DFT results

α-tin(II) sulfide(110) surface, 5.7 Å film
functional: PBE0@PBE
theoretical band gap: 2.12 eV
experimental value: bulk SnS (orthorhombic, Pnma): band gap = 1.08 eV